Computed values

Cu2 Mg1 S3 Si1 Te1 (#31)
functional: DFT (r2SCAN)
mean electron mass: 0.26 m_e

PtSbAs (P21/c), (001) surface, 6.3 Å film
functional: DFT (LDA)
density of states within about 0.2 eV of the Fermi level: 0.465 states/eV per atom